First-principles data

optB88-vdW//r2SCAN+rVV10 predicts that MoCl5 adsorbed on a full inhibitor layer of 1,2,4-triazole (bound by triazole + OH* → C2H2N3* + H2O; 3.4 per nm²) on amorphous SiO2 with 4.1 OH per nm² (1.45 nm² cell) (remark: not checked against measurements; one patch of a glass that a learned potential made; the slab has a lower form) has a molecular adsorption energy (negative if bound) of -1.56 eV.